compound, case, method, remark, result
amorphous SiO2 with 4.1 OH per nm², "etch step (*O)SiCl3 + HCl(g) + H2O(g) → *OH + H2O(g) + SiCl4(g) (HCl breaking the last Si-O back bond, with H2O as the proton's relay; once the site has reacted with 2 HCl), at the Si that starts bonded to O at 1.61, Cl at 2.01, Cl at 2.03 and Cl at 2.04 Å, whose 1.61 Å bond breaks, 1.45 nm² cell", r2SCAN+rVV10, "not checked against measurements; one patch of a glass that a learned potential made; one site of one small amorphous model; the surface is metastable, as it has a lower form", "net energy change from isolated reactants to isolated products 0.25 eV; reaction energy ΔEr (free reactants to adsorbed products, desorption excluded) -0.43 eV; product desorption energy (total for both gas molecules) 0.68 eV"
SiCl₃N(CH₃)₂* → SiCl₂N(CH₃)₂* + Cl* on the Si-terminated NiSi₂(111) surface, -, optB88-vdW//rev-vdW-DF2, not checked against measurements, ΔE of reaction with adsorbates at infinite separation -0.82 eV
clean (100)-oriented TiN surface, "reaction [C4H9S]* + MoOCl4 → Cl* + [C4H9S]MoOCl3* at a full inhibitor layer of butanethiol (bound by BuSH → C4H9S* + ½ H2; 5.6 per nm²), less one molecule per cell,, surface cell area 1.78 nm²", r2SCAN+rVV10, not checked against measurements; in the adsorbed product the ligand only bridges to the surface; other bonds change too; the reference layer relaxed to a lower form, "reaction energy before product desorption, relative to the separated reactants -1.75 eV"
SiH₂Cl* → SiHCl* + H* on the Si-terminated Mo₅Si₃(110) surface, -, optB88-vdW//rev-vdW-DF2, not checked against measurements, ΔE of reaction with adsorbates at infinite separation -0.06 eV
H-covered GaN(0001), "reaction H* + H* → H2(g) (recombinative desorption) at two neighbouring top atoms (Sc-H and Ga-H), H on three top atoms in four, 1.05 nm² cell", rev-vdW-DF2//r2SCAN+rVV10, not checked against measurements, reaction energy with products at infinite separation 0.77 eV; energy of reaction to the adsorbed products (desorption not included) 0.54 eV; desorption energy E_des (gaseous product) 0.23 eV
bimolecular surface reaction of Al(CH₃)₂ and WF₆ adsorbates to Al(CH₃)₂F and WF₅ adsorbates on the (110) face of tungsten, -, r2SCAN+rVV10//rev-vdW-DF2, "this method puts whole depositions too far uphill; an adsorbed state has a lower form, perhaps behind a barrier; a bond is so stretched that an adsorbate may be little more than its pieces", ΔE of reaction with adsorbates at infinite separation -2.78 eV
SiI₃N(CH₃)₂(a) → N(CH₃)₂(a) + SiI₃(a) on the Si-terminated (111) surface of TiSi₂ with the C54 structure, -, optB88-vdW//rev-vdW-DF2, not checked against measurements, ΔE of reaction with adsorbates at infinite separation -0.79 eV
H-passivated Si(001)-(2×1) with +3.0% biaxial in-plane strain, "reaction C (second layer) + Si (top layer) → C (top layer) + Si (second layer) (direct exchange between the top two layers; the two bonded atoms swap places directly, with no adatom or vacancy to help), 2.51 nm² supercell", rev-vdW-DF2//r2SCAN+rVV10, not checked against measurements, ΔE_rxn -0.59 eV